Crystal & System & Theory & Remark & Result \\
\hline
Si(001)-(2×1):H surface, apart from the reacting sites & reaction AsH2C(CH3)3(g) → AsHC(CH3)3* + H* (dissociative adsorption) at the two atoms of one dimer (bare Ge and bare Ge), surface supercell of 2.36 nm² & transition-state theory on HSE06-D3(BJ)//r2SCAN+rVV10 & r2SCAN+rVV10 missed its lab check on barriers & log10 of the rate constant in s⁻¹ from the adsorbed state at 400 °C 7.9; log10 of the rate constant in s⁻¹ from the adsorbed state at 600 °C 9.0; log10 of the rate constant in s⁻¹ from the adsorbed state at 800 °C 9.7; log10 of the rate constant in s⁻¹ from the adsorbed state at 1000 °C 10.2 \\
α-cristobalite SiO2(101) with single silanols (one OH per surface Si) at 4.9 per nm² & reaction O-Hf(MeCp)2(OMe)* → O-HfH(MeCp)2* + H2C=O (β-hydride elimination; following O-H* + Hf(MeCp)2Me(OMe) → O-Hf(MeCp)2(OMe)* + CH4; the grafted Hf is bonded to one O of the surface), surface supercell of 1.63 nm² & transition-state theory on RPBE//r2SCAN+rVV10 & not checked against measurements; a lower path may exist & log k (base 10, s⁻¹), 100 °C -18.2; log k (base 10, s⁻¹), 200 °C -11.6; log k (base 10, s⁻¹), 300 °C -7.3; log k (base 10, s⁻¹), 400 °C -4.3 \\
clean amorphous HfO2 surface & etch step Br2(g) → Br (on 1 Hf) + Br (on 2 Hf and 1 O) (Br2 breaking its Br-Br bond), cell area 1.19 nm² & transition-state theory on HSE06-D3(BJ)//r2SCAN+rVV10 & not checked against measurements; a lower path may exist; one patch of a glass that a learned potential made & log10 of the first-order rate constant for the step from the initial state, in s⁻¹, at 25 °C 11.4; log10 of the first-order rate constant for the step from the initial state, in s⁻¹, at 250 °C 11.9; log10 of the first-order rate constant for the step from the initial state, in s⁻¹, at 600 °C 12.1 \\
β-Si3N4(0001) with 6.0 NH2 and 6.0 NH per nm² & reaction N-HfCl3* + NH3 + NH3 → N-HfCl2(NH2)* + NH3·HCl (co-reactant's ligand exchange; following N-H* + HfCl4 → N-HfCl3* + HCl; the grafted Hf is bonded to one N and three NH2 of the surface), 1.50 nm² cell & transition-state theory on rev-vdW-DF2//r2SCAN+rVV10 & r2SCAN+rVV10 missed its lab check on barriers; the products lie above the transition state & log10 of the rate constant in s⁻¹ from the adsorbed state at 100 °C 1.8; log10 of the rate constant in s⁻¹ from the adsorbed state at 200 °C 3.6; log10 of the rate constant in s⁻¹ from the adsorbed state at 300 °C 4.8; log10 of the rate constant in s⁻¹ from the adsorbed state at 400 °C 5.6 \\
clean amorphous InGaZnO4 surface & etch step CCl4(g) → CCl3 (on 1 Ga and 1 O) + Cl (on 2 Zn) (CCl4 breaking its C-Cl bond), cell area 1.16 nm² & transition-state theory on r2SCAN+rVV10 & not checked against measurements; one patch of a glass that a learned potential made; the saddle may be that of another motion & log10 of the rate constant (s⁻¹) from the adsorbed state at 25 °C 5.3; log10 of the rate constant (s⁻¹) from the adsorbed state at 250 °C 8.6; log10 of the rate constant (s⁻¹) from the adsorbed state at 600 °C 10.4 \\
clean AlN(000-1) 2x2, Al adatom model & reaction SiH4(g) → SiH3* + H* (dissociative adsorption; SiH3 goes to the Al adatom and H to the N rest atom) at an adatom and the nearest rest atom (bare Al and bare N), surface supercell of 1.00 nm² & transition-state theory on HSE06-D3(BJ)//r2SCAN+rVV10 & r2SCAN+rVV10 missed its lab check on barriers; a lower path may exist & log10 of the rate constant in s⁻¹ from the adsorbed state at 1100 °C 12.3; log10 of the rate constant in s⁻¹ from the adsorbed state at 1350 °C 12.4; log10 of the rate constant in s⁻¹ from the adsorbed state at 1600 °C 12.4 \\
amorphous Ta2O5 with an areal OH density of 4.7 groups/nm² & reaction O-Hf(NEtMe)3* + H2O → O-Hf(NEtMe)2(OH)* + HNEtMe (co-reactant's ligand exchange; following O-H* + Hf(NEtMe)4 → O-Hf(NEtMe)3* + HNEtMe; the grafted Hf is bonded to one O and one OH of the surface), surface supercell of 1.27 nm² & transition-state theory on rev-vdW-DF2//r2SCAN+rVV10 & r2SCAN+rVV10 missed its lab check on barriers; a barrierless path may exist; a higher saddle may lie on the way; one patch of a glass that a learned potential made & log10 of the rate constant in s⁻¹ from the adsorbed state at 300 °C 6.0; log10 of the rate constant in s⁻¹ from the adsorbed state at 400 °C 7.0 \\
Si(001)-(2×1):H surface, apart from the reacting sites & reaction GeCl4(g) → GeCl3* + Cl* (dissociative adsorption) at the two atoms of one dimer (bare Si and bare Si), surface supercell of 2.36 nm² & transition-state theory on r2SCAN+rVV10 & this method missed its lab check on barriers & log10 of the rate constant in s⁻¹ from the adsorbed state at 800 °C 11.3; log10 of the rate constant in s⁻¹ from the adsorbed state at 1000 °C 11.4 \\
H-covered Ge(111) with one adatom bound to each topmost Ge & etch step (*Ge)GeI3 → *GeI + GeI2(g) (GeI2 leaving), in-plane cell area of 1.25 nm² & transition-state theory on HSE06-D3(BJ)//r2SCAN+rVV10 & r2SCAN+rVV10 missed its lab check on barriers & log10 of the first-order rate constant (s⁻¹) for crossing the reaction barrier at 25 °C -4.1; log10 of the first-order rate constant (s⁻¹) for crossing the reaction barrier at 250 °C 3.2; log10 of the first-order rate constant (s⁻¹) for crossing the reaction barrier at 600 °C 7.0 \\
4H-SiC(000-1) (rest of the surface covered with H) & reaction SiH2Cl* + H* → SiH2* + HCl(g) (elimination from an adsorbed fragment; the group's Cl leaves with the other site's H, and its Si atom bonds to that site) at two neighbouring top atoms (C-SiH2Cl and C-H), simulation cell of area 0.98 nm² & transition-state theory on r2SCAN+rVV10 & not checked against measurements & log10 of the first-order rate constant for barrier crossing in 1/s at 1100 °C 2.7; log10 of the first-order rate constant for barrier crossing in 1/s at 1350 °C 4.3; log10 of the first-order rate constant for barrier crossing in 1/s at 1600 °C 5.5 \\
bare InN(10-10) surface & reaction Ge (adatom) + In (top layer) → Ge (top layer) + In (adatom) (an adatom's exchange into the top layer), surface supercell of 1.61 nm² & transition-state theory on RPBE//r2SCAN+rVV10 & not checked against measurements & log k (base 10, s⁻¹), 400 °C 6.9; log k (base 10, s⁻¹), 550 °C 7.9; log k (base 10, s⁻¹), 700 °C 8.5 \\
Au(111) with its terrace covered by 3.4 Cl per nm² & etch step *AuCl + *Cl → AuCl2(g) (the Au is an adatom, and takes Cl from the terrace), cell area 1.16 nm² & transition-state theory on r2SCAN+rVV10 & not checked against measurements; the products lie above the transition state; the saddle may be that of another motion & base-10 logarithm of the rate constant over the barrier, in s⁻¹, at 25 °C 10.3; base-10 logarithm of the rate constant over the barrier, in s⁻¹, at 250 °C 11.2; base-10 logarithm of the rate constant over the barrier, in s⁻¹, at 600 °C 11.7 \\
Si(001)-(2×1) with spectator H adatoms and a single P atom buried directly below the reaction site & reaction Ge2H6(g) → GeH3* + GeH3* (dissociative adsorption) at the two atoms of one dimer (bare Si and bare Si), surface supercell of 2.36 nm² & transition-state theory on r2SCAN+rVV10 & this method missed its lab check on barriers; a lower path may exist & log10 of the rate constant in s⁻¹ from the adsorbed state at 800 °C 10.0; log10 of the rate constant in s⁻¹ from the adsorbed state at 1000 °C 10.4 \\
bare wurtzite ZnO(10-10) & ligand transfer O* + COF2 → O-COF* + F*, which hands F to a top Zn atom (originally bonded to 3 O), 1.34 nm² cell & transition-state theory on ωB97M-V//r2SCAN+rVV10 & not checked against measurements & log10 of the rate constant (s⁻¹) from the adsorbed state at 150 °C 10.4; log10 of the rate constant (s⁻¹) from the adsorbed state at 250 °C 10.8; log10 of the rate constant (s⁻¹) from the adsorbed state at 350 °C 11.1 \\
bare GaAs(110) surface & reaction Te (adatom) + As (top layer) → Te (top layer) + As (adatom) (an adatom's exchange into the top layer), surface supercell of 1.35 nm² & transition-state theory on r2SCAN+rVV10 & not checked against measurements; a spin crossing wasn't calculated; its electronic state is in doubt & log k (base 10, s⁻¹), 400 °C 5.7; log k (base 10, s⁻¹), 550 °C 7.0; log k (base 10, s⁻¹), 700 °C 7.9 \\
hydroxylated (010) surface of β-Ga2O3 with terminal and bridging OH densities of 5.8 and 5.8 nm⁻², respectively & reaction (O)2GaMe* + H2O → (O)2Ga(OH)* + CH4 (co-reactant's ligand exchange; following O-H* + GaMe3 → O-GaMe2* + CH4 and then O-H* + O-GaMe2* → (O)2GaMe* + CH4; the grafted Ga is bonded to two O and two OH of the surface), surface supercell of 1.37 nm² & transition-state theory on HSE06-D3(BJ)//r2SCAN+rVV10 & r2SCAN+rVV10 missed its lab check on barriers; a higher saddle may lie on the way; a lower path may exist; the barrier may be largely the molecule's release from another site & log10 of the rate constant in s⁻¹ from the adsorbed state at 400 °C 1.8 \\